DFT results

PBEsol+DMFT run on FeSi-type MnSi, (001) in-plane biaxial strain of +0.75% finished: largest lasting moment of a d shell in the paramagnet = 0.822 μB, largest instantaneous moment of a d shell = 2.052 μB, mass enhancement of the quasiparticles = 2.025
PBEsol+DMFT run on RuGa2 (space group I4/mmm, No. 139) finished: largest lasting moment of a d shell in the paramagnet = 0.059 μB, largest instantaneous moment of a d shell = 1.452 μB, mass enhancement of the quasiparticles = 1.118
PBEsol+DMFT run on LaZrNi2 (space group Amm2) finished: largest lasting moment of a d shell in the paramagnet = 0.032 μB, largest instantaneous moment of a d shell = 1.034 μB, mass enhancement of the quasiparticles = 1.096
PBEsol+DMFT run on Ti6GaSi (space group Pm-3, No. 200) finished: largest lasting moment of a d shell in the paramagnet = 0.252 μB, largest instantaneous moment of a d shell = 1.663 μB, mass enhancement of the quasiparticles = 1.271
PBEsol+DMFT run on Cs3CuF6 (space group P-1, No. 2) finished: largest lasting moment of a d shell in the paramagnet = 1.802 μB, largest instantaneous moment of a d shell = 1.849 μB
PBEsol+DMFT run on MgTiAu2Si2 (space group P-6m2, No. 187), cell parameters taken from MgScAu2Si2 finished: largest lasting moment of a d shell in the paramagnet = 0.270 μB, largest instantaneous moment of a d shell = 1.649 μB, mass enhancement of the quasiparticles = 1.231
PBEsol+DMFT run on Cu3AlS4 (space group I-42m, No. 121), +0.75% [001] uniaxial strain finished: largest lasting moment of a d shell in the paramagnet = 0.037 μB, largest instantaneous moment of a d shell = 0.486 μB, mass enhancement of the quasiparticles = 1.033
PBEsol+DMFT run on Hf2TiSiO8 (space group I-4m2) finished: largest lasting moment of a d shell in the paramagnet = 0.038 μB, largest instantaneous moment of a d shell = 1.214 μB
PBEsol+DMFT run on PdNi4AlP (space group P4/mmm, No. 123) finished: largest lasting moment of a d shell in the paramagnet = 0.035 μB, largest instantaneous moment of a d shell = 0.982 μB, mass enhancement of the quasiparticles = 1.263
PBEsol+DMFT run on γ'-MoC (space group P63/mmc), at 4 GPa finished: largest lasting moment of a d shell in the paramagnet = 0.126 μB, largest instantaneous moment of a d shell = 1.724 μB, mass enhancement of the quasiparticles = 1.090
PBEsol+DMFT run on CoNi3 (space group R-3m, No. 166) finished: largest lasting moment of a d shell in the paramagnet = 0.986 μB, largest instantaneous moment of a d shell = 1.673 μB, mass enhancement of the quasiparticles = 2.326
PBEsol+DMFT run on LaNiSi2 (space group R-3m, No. 166), cell parameters taken from SrNiSi2 finished: largest lasting moment of a d shell in the paramagnet = 0.027 μB, largest instantaneous moment of a d shell = 0.961 μB, mass enhancement of the quasiparticles = 1.043
PBEsol+DMFT run on Nb2Pt (space group I4/mcm, No. 140) finished: largest lasting moment of a d shell in the paramagnet = 0.117 μB, largest instantaneous moment of a d shell = 1.750 μB, mass enhancement of the quasiparticles = 1.116
PBEsol+DMFT run on MoTa2W3 (space group P-3m1, No. 164) finished: largest lasting moment of a d shell in the paramagnet = 0.000 μB, largest instantaneous moment of a d shell = 1.718 μB, mass enhancement of the quasiparticles = 1.017
PBEsol+DMFT run on CoAs2O6 (space group P-31m, No. 162) (remark: not the ground state) finished: largest lasting moment of a d shell in the paramagnet = 2.887 μB, largest instantaneous moment of a d shell = 2.910 μB
PBEsol+DMFT run on WHfNbO6 (space group P312, No. 149) finished: largest lasting moment of a d shell in the paramagnet = 0.574 μB, largest instantaneous moment of a d shell = 1.604 μB, mass enhancement of the quasiparticles = 1.244
PBEsol+DMFT run on ZrNiAl (space group P6_3/mmc, No. 194) finished: largest lasting moment of a d shell in the paramagnet = 0.057 μB, largest instantaneous moment of a d shell = 1.045 μB, mass enhancement of the quasiparticles = 1.139
PBEsol+DMFT run on W3V (space group Fm-3m) finished: largest lasting moment of a d shell in the paramagnet = 0.055 μB, largest instantaneous moment of a d shell = 1.785 μB, mass enhancement of the quasiparticles = 1.064
PBEsol+DMFT run on TaNb3Se2 (space group P4mm, No. 99) finished: largest lasting moment of a d shell in the paramagnet = 0.106 μB, largest instantaneous moment of a d shell = 1.724 μB, mass enhancement of the quasiparticles = 1.093
PBEsol+DMFT run on C38-type MnAlGe finished: largest lasting moment of a d shell in the paramagnet = 2.123 μB, largest instantaneous moment of a d shell = 2.692 μB
PBEsol+DMFT run on VSnS2Se2 (space group P-3m1, No. 164), cell parameters taken from NbSnS2Se2 finished: largest lasting moment of a d shell in the paramagnet = 1.007 μB, largest instantaneous moment of a d shell = 2.004 μB, mass enhancement of the quasiparticles = 1.994
PBEsol+DMFT run on WV2S5Te (space group Cm) finished: largest lasting moment of a d shell in the paramagnet = 0.554 μB, largest instantaneous moment of a d shell = 1.871 μB, mass enhancement of the quasiparticles = 1.422
PBEsol+DMFT run on Ta2WVP4 (space group P-6m2, No. 187) finished: largest lasting moment of a d shell in the paramagnet = 0.104 μB, largest instantaneous moment of a d shell = 1.849 μB, mass enhancement of the quasiparticles = 1.075
PBEsol+DMFT run on B27 TiSi, (001) in-plane biaxial strain of +0.5% finished: largest lasting moment of a d shell in the paramagnet = 0.039 μB, largest instantaneous moment of a d shell = 1.638 μB, mass enhancement of the quasiparticles = 1.137